Compound, Symmetry, Case, Method, Remark, Result
NO_ads on ruthenium (10-15), -, -, rev-vdW-DF2, -, "adsorption zero-point energy difference, adsorbed minus free state 0.05 eV; Bader net charge Q_ads -1.08 e; adsorption-induced work function change at a coverage of one adsorbate per 1.35 nm² 0.07 eV; upper end of the adsorbate's harmonic vibrational spectrum 685 cm^-1"
Co2Al9, P21/c, "r2SCAN structure, axes a < b < c", LAK, -, average carrier speed at the Fermi level 5.42 ×10⁵ m/s
amorphous 2:1:1 indium-gallium-zinc oxide, -, "In atom (bonded to 6 O; 2.45 Å from the defect) at an O vacancy holding one H (charge +1; as H on metal; the missing O was bonded to 3 In and 1 Zn; nearest metals In at 1.9 Å, In at 2.5 Å, Zn at 2.6 Å, In at 2.7 Å and In at 3.3 Å)", HSE06 on r²SCAN geometries, "such values missed their lab check, which had only other elements; a learned potential made the glass; includes a lasting rearrangement of the glass", ¹¹⁵In NMR quadrupolar coupling parameter C_Q -290 MHz
second transition state in the aqueous cleavage of the B-O bond of B(OH)2-OSi(OH)3 (a cluster model of borosilicate glass) by HF with acetic acid, -, "3 further explicit waters, etchant at 1 mol/L, its parts already together, associative path; at this point: H transfer", ωB97M-V/SMD//B3LYP-D4, -, B-O Wiberg bond order (bond to the leaving group) 0.81; IAO atomic charge at the B centre 0.93 e; IAO charge on the leaving O -0.90 e
ZnSe, "F-43m, #216", "Se vacancy at an intrinsic stacking fault on the (111) plane, defect charge of 0", PBEsol on r²SCAN geometries, not checked against measurements, "segregation energy at the site closest to the fault plane (negative = bound) -0.004 eV; ΔE_seg (most favorable site near the fault, negative = segregation favored) -0.087 eV"
gas-phase dissociative ionization e⁻ + GeMe3(NEt2) → GeMe2(NEt2)⁺ + CH3 + 2 e⁻, -, -, ωB97M-V//ωB97X-D3(BJ), not checked against measurements, 0 K thermochemical limit for the reaction 8.86 eV
gaseous RuOF⁻, -, "quintet, anion of: fluorooxoruthenium", PBE0-D3(BJ)//ωB97X-D3(BJ), "the singlet is spin-contaminated, so the true gap may differ much; a ground state's spin is unsure", electronic energy of the S = 0 state relative to the S = 2 state 0.18 eV
Al(N(CH3)2)2(EtCp) adsorbed on Al/Co-terminated CoAl(110), -, -, rev-vdW-DF2, -, d_Al–C of the adsorbed species 2.14 angstrom; length of the longest Al-N bond within the adsorbed species 1.93 angstrom; length of the longest C-N bond within the adsorbed species 1.48 angstrom
tetragonal (P42/nmc) Hf0.5Zr0.5O2 doped with 25 at.% Ge (cation basis), -, "zero external stress, random alloy modelled by one Hf12Zr12Ge8O64 SQS", r²SCAN+rVV10, "this method missed its lab check; the tetragonal cell is distorted, and is tetragonal only on average; the cell is held, and may deform if free", average clamped static dielectric constant 27.1; smallest principal component of the clamped static dielectric tensor 17.0; middle principal static relative permittivity at fixed strain 28.7; highest principal component of the static clamped-strain permittivity 35.7
gaseous SnMe3(NEt2)⁻, -, "doublet, anion of: (diethylamido)trimethyltin", ωB97X-D3(BJ), the ion is at best metastable, widest C–Sn–N angle 166 degrees
A-type La2O3, -, "antimony dopant on a lanthanum site, charge +2, on the O site with 4 La at 2.37 to 2.45 Å, atom: O with 1 Sb at 2.07 Å and 4 La at 2.63 to 2.92 Å, 2.1 Å from the defect", HSE06 ΔSCF on r²SCAN geometries, such values missed their lab check, O 1s binding energy shift with respect to the corresponding site in the pristine bulk 1.05 eV; O 1s core-level binding energy shift relative to the average over O sites in the perfect crystal 0.79 eV
monoclinic HfO2, -, "fluorine dopant on an oxygen site adjacent to an indium dopant on a hafnium site, charge state 0, at the O site coordinated by 3 Hf at 2.04–2.14 Å", DFT (r2SCAN), -, Bader effective charge of an individual Hf atom at a distance of 4.0 Å from the defect center 2.65 e; Bader effective charge of an individual O atom at a distance of 4.1 Å from the defect center -1.34 e; Bader effective charge of an individual O atom at a distance of 4.6 Å from the defect center -1.35 e; Bader effective charge of an individual O atom at a distance of 4.8 Å from the defect center -1.35 e
a-InGaZnO4 at a low density of 5.24 g/cm³, -, "Zn atom (bonded to 4 O at 1.86 to 2.17 Å), pristine structure from quench run 2", LAK on r²SCAN geometries, such values missed their lab check; a learned potential made the glass, nuclear quadrupole coupling constant C_Q of ⁶⁷Zn -38.9 MHz
gas-phase reaction Sn(NMe2)4 + HF → SnF(NMe2)3 + HNMe2, -, -, r²SCAN-D4//PBE0-D3(BJ), not checked against measurements; the reactants first form a complex; the barrier from the reactants' complex may be much higher, one-step activation enthalpy at 298 K relative to the separated reactants -68.4 kJ mol⁻¹
Ru_2 on clean InP(110), -, "lowest-energy motif found, surface reactions not excluded", rev-vdW-DF2, "the same calculation in r2SCAN+rVV10 missed its lab check; an atom lies within the surface; may include a change of the surface itself; it reacts with the surface, and a lower structure may well be missing", E_b/n relative to isolated adatoms (positive = attractive) 0.89 eV
individual Zr atom on a free-standing 1H-MoS2 membrane with a single-atom Mo vacancy, -, -, r²SCAN+rVV10, "not checked against measurements; the atom falls into the opening, which then holds it; leaving the opening costs more", cross-layer diffusion barrier starting at the landing site 0.00 eV
tetragonal (P42/nmc) ZrO2 with Mg on 6.25% of the cation sites and compensating vacancies on 3.12% of the O sites, -, "clamped to the polar phase's (111) plane at 0% biaxial strain, in its own lowest orientation, one quasi-random Zr30Mg2O62 cell", r²SCAN+rVV10, not checked against measurements, smallest of the three pseudocubic lattice parameters 5.077 angstrom; intermediate pseudocubic lattice constant 5.079 angstrom; longest edge of the pseudocubic cell 5.180 angstrom
benzene adsorbed on amorphous SiO2 with 4.1 Si-CH3 per nm², -, "coverage 0.69 per nm², intact", ωB97M-V//r²SCAN+rVV10, "not checked against measurements; one small patch, and a learned potential made the glass", "adsorption energy, negative when adsorption is favourable -0.66 eV"
EtCpH adsorbed on Al/Ir-terminated IrAl(110), -, EtCpH: 1-ethylcyclopentadiene, detailed balance with unit sticking on optB88-vdW//rev-vdW-DF2, the same calculation in rev-vdW-DF2 missed its lab check on binding energies, log10 of the desorption rate constant in s⁻¹ at 200 °C -0.5; log10 of the desorption rate constant in s⁻¹ at 300 °C 2.9; log10 of the desorption rate constant in s⁻¹ at 400 °C 5.3
Si40C44H60 model of a-SiC:H at 42 at% H, -, "one NH3 molecule, bottleneck of one cell, d(center–nearest atom) = 1.63 Å in the unperturbed host, guest–host d_min = 1.65 Å for H···H", r²SCAN+rVV10, not checked against measurements; the glass is a bond-switching model; a lower path may be missing, "activation energy for permeation, from the gas phase to the top of the easiest path through the glass 0.82 eV; percolation barrier for diffusion through the glass, measured from the deepest site 1.19 eV; ZPE correction to the permeation barrier 0.09 eV"
an O vacancy in a stack of amorphous Al2O3 between TiN(001) electrodes with 5.2 more O per nm², -, "3.8 Å from the electrode's outer plane at interface 2, in the amorphous Al2O3, at a site bonded to 3 Al, 8.6×10¹³ per cm²", DFT (r2SCAN), one site in one model, Bader electron transfer from the defect to the electrode 0.73; nearest Al-Al distance spanning the vacancy 3.22 angstrom
wurtzite ZnO, "P63mc, #186", "lead dopant on a zinc site, charge 0, atom: O with 4 Zn at 1.98 to 2.00 Å, 3.3 Å from the defect", HSE06 ΔSCF on r²SCAN geometries, such values missed their lab check, O 1s core-electron binding energy shift (ΔCEBE) relative to the pristine lattice 0.10 eV
amorphous 4:1:1 indium-gallium-zinc oxide, -, "In atom (bonded to 5 O; 3.50 Å from the defect) at an O vacancy holding one H (charge +1; as H on metal; the missing O was bonded to 4 In; nearest metals In at 2.0 Å, In at 2.1 Å, In at 2.2 Å, In at 2.8 Å and In at 3.7 Å)", DFT (r2SCAN), "not checked against measurements; a learned potential made the glass; without the cell's charged background, about 0.2 eV higher per unit of positive charge; with the core hole its sign may differ", "In 1s binding energy shift in the initial-state approximation, relative to the In mean in the pristine film -0.21 eV; defect-induced initial-state shift in the In 1s binding energy of the same atom 0.16 eV"
SiH3Cl* → SiH3* + Cl* on Si-terminated tetragonal MoSi2(112) with 16.9 preadsorbed Si atoms/nm², -, surface cell area 1.24 nm², RPBE//rev-vdW-DF2, the layer has a lower arrangement that the search missed; the surface itself rearranges; counts from the reactant's rearranged layer, E_TS relative to the gas-phase reactant 0.96 eV
gas-phase dissociative electron attachment e⁻ + Hdmpd → CH3CCHC(CH2)CH3 + CH3⁻, -, "parent molecule: 2,4-dimethyl-1,3-pentadiene", B2GP-PLYP-D3(BJ)//ωB97X-D3(BJ), not checked against measurements, 0 K thermochemical limit for the reaction 4.07 eV
amorphous Si3N4 with surface densities of 4.3 NH2 and 4.3 NH per nm², -, "reaction [C4H10O3Si]H* + RuO4 → [C4H10O3Si]ORuO2(OH)* at a full inhibitor layer of butyltrihydroxysilane (bound by Si(nBu)(OH)3 + NH2* → SiC4H11O3* + NH3; 3.4 per nm²), 1.16 nm² surface unit cell, gas-phase pressure of 10 Pa", transition-state theory on rev-vdW-DF2//r²SCAN+rVV10, not checked against measurements; its edge-sharing tetrahedra may be unusually reactive; one patch of a glass that a learned potential made; the slab has a lower form; with estimated vibrations, "log10 of the net rate per site in s⁻¹ at 150 °C, ignoring competing reactions -5.1; log10 of the net rate per site in s⁻¹ at 250 °C, ignoring competing reactions -4.0; log10 of the net rate per site in s⁻¹ at 350 °C, ignoring competing reactions -4.5"
pristine RuAl (110) facet, -, "S atom (bonded to H and C, and to 2 Ru of the surface) of intact adsorbed EtSH, θ = 1.00 nm⁻²", r²SCAN ΔSCF on r²SCAN+rVV10 geometries, "not checked against measurements; at best metastable, as a reacted form is lower", "core-level S 2p3/2 binding-energy shift (relative to S bonded to H and C in gaseous EtSH, after adding the adsorbate-free surface's work function) -0.31 eV; initial-state part of the S 2p3/2 shift (relative to S bonded to H and C in gaseous EtSH, after adding the adsorbate-free surface's work function) 3.07 eV; final-state (screening) part of the S 2p3/2 shift (relative to S bonded to H and C in gaseous EtSH, after adding the adsorbate-free surface's work function) -3.38 eV"
beta-Ga2O3, "C2/m, #12", "carbon interstitial defect, net spin moment: 1 μB for charge +1, 0 μB for charge 0, metastable defect configuration for charge +1", DD-r²SCAN, one charge is never the lowest (negative U); such values missed their lab check, "reorganization energy in charge state +1, from the optimized geometry of charge state 0 1.30 eV; dimensionless Huang–Rhys coupling constant S for the defect relaxing in charge state +1 from its charge 0 geometry 30; accepting-mode phonon energy ħΩ for charge state +1, along the +1/0 configuration coordinate 38 meV; reorganization energy in charge state 0, from the optimized geometry of charge state +1 1.41 eV; dimensionless Huang–Rhys coupling constant S for the defect relaxing in charge state 0 from its charge +1 geometry 30; accepting-mode phonon energy ħΩ for charge state 0, along the +1/0 configuration coordinate 42 meV"
Cu2Cd Laves phase, "P63/mmc, #194", -, PBEsol + Boltzmann transport, the same calculation in r2SCAN missed its lab check, "electron-phonon resistivity at 295 K along [100] 6.21 μΩ-cm; ρ_c(295 K), phonon-limited 7.96 μΩ-cm; phonon-limited electrical resistivity at 295 K, averaged over directions 6.70 μΩ-cm"
gas-phase reaction GaEtCl2 → GaHCl2 + C2H4, -, -, CCSD(T)//PBE0-D3(BJ), the same calculation in ωB97M-V missed its lab check, ΔH‡_298K for a single step 197.2 kJ mol⁻¹
gas-phase dissociative ionization e⁻ + AlH2(iPr) → AlH2⁺ + iPr + 2 e⁻, -, -, B2GP-PLYP-D3(BJ)//ωB97X-D3(BJ), not checked against measurements, 0 K thermochemical limit for the reaction 10.02 eV
the gas-phase dissociation Sc(NH2)2⁺ → Sc(NH2) + NH2⁺, -, -, ωB97M-V//ωB97X-D3(BJ), not checked against measurements, dissociation energy D_0 9.19 eV